DFT (r2SCAN) run on AlZnCu2Ca (Imm2) finished: free-carrier plasma energy without interband screening = 6.62 eV, minimum unscreened plasma energy over polarizations = 5.91 eV, ħω of the lowest plasmon = 12.14 eV, −ε′/ε″ (633 nm) = 1.4, opaque-surface solar absorptance α_sol = 23 %, fraction of daylight transmitted by a 10-nm-thick film = 35 %
DFT (r2SCAN) run on La4ON3 (Pm-3m) finished: free-carrier plasma energy without interband screening = 3.75 eV, ħω of the lowest plasmon = 1.43 eV, width of the transparency window above the plasmon = 0.28 eV, opaque-surface solar absorptance α_sol = 63 %, fraction of daylight transmitted by a 10-nm-thick film = 72 %, mean imaginary dielectric constant ε₂ due to interband transitions at wavelengths of 800 to 2500 nm = 0.82
DFT (r2SCAN) run on InCuScY (F-43m) finished: free-carrier plasma energy without interband screening = 3.00 eV, ħω of the lowest plasmon = 12.38 eV, −ε′/ε″ (633 nm) = 0.02, opaque-surface solar absorptance α_sol = 50 %, fraction of daylight transmitted by a 10-nm-thick film = 36 %, mean imaginary dielectric constant ε₂ due to interband transitions at wavelengths of 800 to 2500 nm = 30
DFT (r2SCAN) run on ZnNiMg2 (Imm2) finished: free-carrier plasma energy without interband screening = 5.71 eV, minimum unscreened plasma energy over polarizations = 5.38 eV, ħω of the lowest plasmon = 12.46 eV, opaque-surface solar absorptance α_sol = 36 %, fraction of daylight transmitted by a 10-nm-thick film = 14 %, spectral width of the indefinite-permittivity range = 0.00 eV
DFT (r2SCAN) run on NiCrCaP2 (I-4m2) finished: free-carrier plasma energy without interband screening = 2.85 eV, minimum unscreened plasma energy over polarizations = 2.78 eV, ħω of the lowest plasmon = 17.93 eV, opaque-surface solar absorptance α_sol = 55 %, fraction of daylight transmitted by a 10-nm-thick film = 32 %, spectral width of the indefinite-permittivity range = 0.00 eV
DFT (r2SCAN) run on In2Zn2Y3 (C2/m) finished: free-carrier plasma energy without interband screening = 3.12 eV, minimum unscreened plasma energy over polarizations = 2.33 eV, ħω of the lowest plasmon = 12.60 eV, −ε′/ε″ (633 nm) = 0.42, opaque-surface solar absorptance α_sol = 44 %, fraction of daylight transmitted by a 10-nm-thick film = 45 %
DFT (r2SCAN) run on Ga4CoSr (Pmma) finished: free-carrier plasma energy without interband screening = 3.74 eV, minimum unscreened plasma energy over polarizations = 3.20 eV, ħω of the lowest plasmon = 13.65 eV, opaque-surface solar absorptance α_sol = 44 %, fraction of daylight transmitted by a 10-nm-thick film = 18 %, spectral width of the indefinite-permittivity range = 0.00 eV
DFT (r2SCAN) run on Al7La2 (P-3m1) finished: free-carrier plasma energy without interband screening = 3.93 eV, minimum unscreened plasma energy over polarizations = 3.02 eV, ħω of the lowest plasmon = 13.57 eV, −ε′/ε″ (633 nm) = 0.15, opaque-surface solar absorptance α_sol = 34 %, fraction of daylight transmitted by a 10-nm-thick film = 14 %
DFT (r2SCAN) run on PtTmAs (P6_3/mmc) finished: free-carrier plasma energy without interband screening = 3.29 eV, minimum unscreened plasma energy over polarizations = 2.74 eV, ħω of the lowest plasmon = 15.06 eV, opaque-surface solar absorptance α_sol = 51 %, fraction of daylight transmitted by a 10-nm-thick film = 35 %, spectral width of the indefinite-permittivity range = 0.03 eV
DFT (r2SCAN) run on Ta2Ge (I4/mcm) finished: free-carrier plasma energy without interband screening = 3.75 eV, minimum unscreened plasma energy over polarizations = 3.36 eV, ħω of the lowest plasmon = 21.16 eV, opaque-surface solar absorptance α_sol = 45 %, fraction of daylight transmitted by a 10-nm-thick film = 20 %, spectral width of the indefinite-permittivity range = 0.00 eV
DFT (r2SCAN) run on Al8AgY2 (P4/mmm) finished: free-carrier plasma energy without interband screening = 4.79 eV, minimum unscreened plasma energy over polarizations = 3.28 eV, ħω of the lowest plasmon = 14.57 eV, opaque-surface solar absorptance α_sol = 38 %, fraction of daylight transmitted by a 10-nm-thick film = 14 %, spectral width of the indefinite-permittivity range = 0.00 eV
DFT (r2SCAN) run on InNiMg4 (Immm) finished: free-carrier plasma energy without interband screening = 4.53 eV, minimum unscreened plasma energy over polarizations = 4.02 eV, ħω of the lowest plasmon = 11.64 eV, −ε′/ε″ (633 nm) = 0.79, opaque-surface solar absorptance α_sol = 26 %, fraction of daylight transmitted by a 10-nm-thick film = 16 %